First-principles data

| compound | system | functional | d(N–N) at the defect [Å] |
|---|---|---|---|
| wurtzite AlN | native N interstitial, charge 0, Cs symmetry | PBEsol at r2SCAN's lattice | 1.376 |